Within r²SCAN on HSE06 geometries, Ga substituting for Al complexed with Mg substituting for Al in 2H-aluminum nitride (charge 0, spin 1/2, about Cs symmetry, nucleus: Mg with 4 N at 1.99 to 2.24 Å, part of the defect, 2.24 Å from the atom with the most spin) is found to have a ²⁵Mg quadrupolar coupling constant C$_Q$ of 20.6 MHz and a ∫(ρ↑ − ρ↓) dV over the atom's Voronoi cell of 0.019 electrons.